Computed values

We ran r2SCAN with HSE06 band edges on vanadium replacing Mo in Rb2MoO2F4 (Ama2, orthorhombic) and found that its N_unpaired (q = +1) is 0.00, its N_unpaired (q = 0) is 1 and its N_unpaired (q = -1) is 0.00. When S replacing F (SF) in SbO2F (Cc, monoclinic) is calculated with r2SCAN with HSE06 band edges (remark: further charges may be stable), the N_unpaired (q = +3) is 0.00, the N_unpaired (q = +1) is 0.00, the N_unpaired (q = 0) is 1 and the N_unpaired (q = -1) is 0.00. When As replacing Se (AsSe) in CuTiPSe5 (P-1, triclinic) (2i position, fractional coordinates 0.09, 0.08, 0.29) is calculated with r2SCAN+rVV10 with HSE06 band edges (remark: further charges may be stable), the N_unpaired (q = +1) is 0.00 and the N_unpaired (q = 0) is 1. We ran r2SCAN+rVV10 with HSE06 band edges on a vacant Ge site (VGe) in Ba2GeTe2Se2 (P21/m, monoclinic) and found that its N_unpaired (q = +2) is 0.00, its N_unpaired (q = +1) is 1, its N_unpaired (q = 0) is 0.00 and its N_unpaired (q = -2) is 0.00. We ran r2SCAN+rVV10 with HSE06 band edges on a vacant Cl site (VCl) in GaTeCl (Pnnm, orthorhombic) and found that its N_unpaired (q = +1) is 0.00, its N_unpaired (q = 0) is 1 and its N_unpaired (q = -1) is 0.00. We ran r2SCAN+rVV10 with HSE06 band edges on C replacing P (CP) in BaCaMgAsP (Cmc21, orthorhombic) and found that its N_unpaired (q = 0) is 1 and its N_unpaired (q = -1) is 0.00. When Ta at an interstitial site (Ta_i) in rhombohedral antimony(III) telluride is calculated with r2SCAN+rVV10 with HSE06 band edges, the N_unpaired (q = +3) is 0.00 and the N_unpaired (q = +2) is 1. We ran r2SCAN with HSE06 band edges on a native O interstitial (O_i) in CuNb13O33 (C2/m, monoclinic) (remark: further charges may be stable; By its imaginary polar vibration the perfect crystal would distort at 0 K, and these numbers are for the undistorted form) and found that its N_unpaired (q = 0) is 0.00, its N_unpaired (q = -1) is 1 and its N_unpaired (q = -2) is 0.00. When Zn replacing Ga (ZnGa) in gallium trifluoride (R-3c, rhombohedral) is calculated with r2SCAN with HSE06 band edges (remark: further charges may be stable), the N_unpaired (q = 0) is 1 and the N_unpaired (q = -1) is 0.00. We ran r2SCAN with HSE06 band edges on a native Y interstitial (Y_i) in orthorhombic yttrium trifluoride and found that its N_unpaired (q = +3) is 0.00, its N_unpaired (q = +2) is 1, its N_unpaired (q = +1) is 0.00, its N_unpaired (q = 0) is 1, its N_unpaired (q = -1) is 0.00 and its N_unpaired (q = -2) is 1. We ran r2SCAN with HSE06 band edges on Cl replacing S (ClS) in BaPd2S4 (P21/m, monoclinic) (2e (0.8, 0.25, 0.51)) and found that its N_unpaired (q = +1) is 0.00, its N_unpaired (q = 0) is 1 and its N_unpaired (q = -1) is 0.00. We ran r2SCAN with HSE06 band edges on Zn vacancy in smithsonite (ZnCO3) (R-3c) (remark: further charges may be stable) and found that its N_unpaired (q = -1) is 1 and its N_unpaired (q = -2) is 0.00.